{"formula": "monoclinic C6H4Ag2N2O5", "sg": "P21/c, #14", "case": "missing C atom (VC), defect on 4e at 0.37, 0.16, 0.28, at the chemical potentials of the phases the host would decompose to", "xc": "r²SCAN+rVV10 with HSE06 band edges", "remark": "Its formation energy is below zero at every Fermi level, so either the crystal takes up this defect in bulk, or a competing phase that would limit it isn't listed", "formation energy with Fermi level at valence band top (charge 0) [eV]": -0.17}
{"formula": "alpha-MoSi2", "sg": "I4/mmm", "case": "dilute Nb solute", "xc": "r2SCAN meta-GGA", "remark": "it replaces Mo", "heat of solution at saturation [eV]": 0.41, "change of volume [Å³ per solute atom]": 3.4}